DFT results

- CaLaFeO4 [C2221]: r2SCAN+U heat of formation -2.9 eV/atom
- YZrGa₄ [Immm]: r2SCAN heat of formation -0.6 eV/atom
- MgTaPd₆ [P4/mmm]: r2SCAN heat of formation -0.5 eV/atom
- Bi₂O(SeO₄)₂ [P1̄]: r2SCAN heat of formation -1.0 eV/atom
- LaCu₃Pd₄O₁₂ [Im3̄]: r2SCAN heat of formation -1.0 eV/atom
- Mg7Sn [P-6m2]: r2SCAN heat of formation 0.0 eV/atom
- CrFe [P4/nmm]: r2SCAN heat of formation 0.2 eV/atom
- EuNi₂ [Fd3̄m]: r2SCAN heat of formation -0.1 eV/atom
- Pb2PtO6 [Pnnm]: r2SCAN heat of formation -0.9 eV/atom
- TiWIr6 [P-6m2]: r2SCAN heat of formation -0.6 eV/atom
- Ti₅In₂Al [I4/mmm]: r2SCAN heat of formation -0.3 eV/atom
- cesium hexafluoroplatinate(IV) (Cs₂PtF₆) [Fm3̄m]: r2SCAN heat of formation -2.4 eV/atom
- TiTa5Nb2 [I4/mmm]: r2SCAN heat of formation 0.0 eV/atom
- Cs2Pb2PaS6 [C2/m]: r2SCAN+rVV10 heat of formation -1.2 eV/atom
- Tl₂BaTiF₈ [P2/m]: r2SCAN heat of formation -3.2 eV/atom
- Hf2Ni2Sn [P42/mnm]: r2SCAN heat of formation -0.6 eV/atom
- magnesium aluminate (MgAl₂O₄) [P3m1]: r2SCAN heat of formation -3.2 eV/atom; vs measured: MgAl2O4 (spinel, Fd-3m): formation enthalpy -552.8 kcal/mol (298 K)
- C₁₃H₁₄BClN₄O₄ [P1̄]: r2SCAN+rVV10 heat of formation -0.4 eV/atom
- C₁₇H₁₄Cl₂O₃ [P1̄]: r2SCAN+rVV10 heat of formation -0.2 eV/atom
- Ca5Au3 [I4/mcm]: r2SCAN heat of formation -0.7 eV/atom
- CaReO₄ [Pbcn]: r2SCAN heat of formation -2.4 eV/atom
- CaLa₇Sc₈O₂₄ [Pm]: r2SCAN heat of formation -3.7 eV/atom
- EuMgNiH₄ [P2₁3]: r2SCAN heat of formation -0.5 eV/atom
- Na2CeSc2Se6 [C2/m]: r2SCAN+rVV10 heat of formation -1.8 eV/atom
- Ra₃Bi₂MgO₉ [P3̄m1]: r2SCAN heat of formation -2.1 eV/atom
- Ho₅Sb₃ [P6₃/mcm]: r2SCAN+rVV10 heat of formation -1.1 eV/atom
- NaCuNpBr₆ [P3̄1c]: r2SCAN+U+rVV10 heat of formation -1.4 eV/atom
- Cs₃HSe [Pmmn]: r2SCAN+rVV10 heat of formation -0.9 eV/atom
- Sc₉MgZr₂ [P4/mmm]: r2SCAN heat of formation 0.1 eV/atom
- Co5CuGa6 [P2/m]: r2SCAN heat of formation -0.1 eV/atom
- Ba₂PuOsO₆ [Fm3̄m]: r2SCAN heat of formation -2.7 eV/atom
- CaGeBr₄ [C2]: r2SCAN+rVV10 heat of formation -1.4 eV/atom